{"compound": "amorphous 1:3:6 indium-gallium-zinc oxide", "system": "O atom (bonded to 3 In; to 3 In and 1 Zn without the defect; 3.19 Å from the defect) at interstitial H (charge +1; as a hydroxyl; nearest metals Zn at 2.3 Å, Zn at 2.4 Å, Zn at 2.5 Å, Zn at 2.6 Å and In at 2.8 Å)", "method": "r2SCAN meta-GGA", "remark": "such values missed their lab check; a learned potential made the glass; includes a lasting rearrangement of the glass", "nuclear quadrupole coupling constant C_Q of ¹⁷O [MHz]": 4.60, "electric-field-gradient (EFG) asymmetry η": 0.62}
{"compound": "a-In-Ga-O (cation ratio In:Ga = 3:1)", "system": "O atom (bonded to 3 In; 3.91 Å from the defect) at interstitial H (charge -1; as H on metal; nearest metals In at 1.9 Å, In at 2.0 Å, Ga at 2.7 Å, In at 3.2 Å and In at 3.2 Å)", "method": "r2SCAN meta-GGA", "remark": "such values missed their lab check; a learned potential made the glass; usually not the lowest form at this charge; includes a lasting rearrangement of the glass", "nuclear quadrupole coupling constant C_Q of ¹⁷O [MHz]": 3.90, "electric-field-gradient (EFG) asymmetry η": 0.58}